crystal	space group	case	functional	electron DP constant [eV]
In4Sb2Se9	P-3c1	-	strained cells' levels (r2SCAN, without spin-orbit coupling)	3.7
monoclinic In2Ga4O9	C2/m, #12	temperature: 900, bands: hse06, carriers: electrons, doping: 19	strained cells' levels (r2SCAN, without spin-orbit coupling)	6.2
Ag2ZnSiTe4	I-4	-	strained cells' levels (r2SCAN, without spin-orbit coupling)	5.1
Tl2CdSnTe4	I-42m	-	strained cells' levels (r2SCAN, without spin-orbit coupling)	1.0
CaFe2O4-type CaCo2O4	-	-	strained cells' levels (r2SCAN, without spin-orbit coupling)	3.0
cubic K2Sn2O3	I2_13, #199	temperature: 900, bands: hse06, carriers: electrons, doping: 19	strained cells' levels (r2SCAN, without spin-orbit coupling)	2.1
tetragonal Al2SnTe	I-42d, #122	-	strained cells' levels (r2SCAN, without spin-orbit coupling)	2.2
tetragonal CuGa2AsTe2	I-4m2, #119	-	strained cells' levels (r2SCAN, without spin-orbit coupling)	6.9
chalcopyrite AgAlS2	I-42d	-	strained cells' levels (r2SCAN, without spin-orbit coupling)	5.1
Cu3VSe4	P-43m	-	strained cells' levels (r2SCAN, without spin-orbit coupling)	1.7
B4 magnesium selenide	-	-	strained cells' levels (r2SCAN, without spin-orbit coupling)	3.2
Be2SnSiP4	I-4	-	strained cells' levels (r2SCAN, without spin-orbit coupling)	1.5